Simulation summary

Task: estimate the DFT-r2SCAN result for CoNi2 (I41/amd).
Answer: ε1 at 633 nm -12 and ε2 at 633 nm 24

Task: estimate the DFT-r2SCAN result for Ag4MgLa3 (P4/mmm, No. 123).
Answer: ε1 at 633 nm -8.3 and ε2 at 633 nm 16

Q: What does DFT-r2SCAN give for Pt4PdSr2As3 (P-4m2, No. 115)?
A: The ε1 at 633 nm is 3.0 and the ε2 at 633 nm is 15.

Q: What does DFT-r2SCAN give for Sn4GaCu3Ba2 (P-4m2, No. 115)?
A: The ε1 at 633 nm is 0.86 and the ε2 at 633 nm is 15.

Q: What does DFT-r2SCAN give for RhSrSi2 (Cmcm, No. 63)?
A: The ε1 at 633 nm is -3.2 and the ε2 at 633 nm is 9.1.

Task: estimate the DFT-r2SCAN result for Sn4PtRh3Ca2 (P-4m2, No. 115).
Answer: ε1 at 633 nm -6.6 and ε2 at 633 nm 10

Task: estimate the DFT-r2SCAN result for Sn3PdRh5 (P6_3/mcm, No. 193).
Answer: ε1 at 633 nm -4.1 and ε2 at 633 nm 19

Task: estimate the r2SCAN+rVV10 result for Sr3Y3ScTe8 (R-3m).
Answer: ε1 at 633 nm 6.0 and ε2 at 633 nm 1.2

Q: What does DFT-r2SCAN give for Hf2NbCu (P4/mmm)?
A: The ε1 at 633 nm is -3.3 and the ε2 at 633 nm is 16.

Q: What does DFT-r2SCAN give for Rh9La3GeB2 (P-3m1, No. 164)?
A: The ε1 at 633 nm is 4.0 and the ε2 at 633 nm is 26.

Q: What does DFT-r2SCAN give for HfSc5N6 (C2/m, No. 12)?
A: The ε1 at 633 nm is 3.6 and the ε2 at 633 nm is 0.27.

Q: What does DFT-r2SCAN give for Ir3MnZr4 (I4/mmm, No. 139)?
A: The ε1 at 633 nm is -5.2 and the ε2 at 633 nm is 19.